{"compound": "diamond-cubic Ge", "system": "F at an interstitial site next to a substitutional S dopant (F_{i}–S_{Ge}), experimental lattice constants, q = +1, C_3v point group", "method": "DFT-r2SCAN", "remark": "the cell may be too small", "F–Ge bond length at the defect (64-site supercell, single k-point) [angstrom]": 1.895, "average distance between the defect S and its 3 neighbouring Ge atoms in a supercell of 64 lattice sites sampled at a single k-point [angstrom]": 2.454, "net integrated spin magnetization [μ_B]": 0}